Computed values

| Crystal | Symmetry | System | Theory | Result |
|---|---|---|---|---|
| CeRuAsO | P4/nmm | - | r2SCAN meta-GGA | polycrystalline transverse sound velocity 2.657 km/s; elastic-constant Debye temperature T$_{D}$ 341.2 K |
| Na3Ba3Sb2Bi | P-62m | +3.6% shear strain between [11-20] and [0001] | MVS | reciprocal of the direction-averaged inverse hole effective mass 0.351 m_e |